Computed values

Calculations on intact adsorbed TaBr5 on α-cristobalite SiO₂(101) surface with 4.9 single silanol groups per nm² (coverage 0.61 × 10¹⁴ cm⁻²) with r2SCAN on r2SCAN+rVV10 geometries yield a shift of the vacuum level by the adsorbate (relative to the adsorbate-free surface) of 0.30 eV.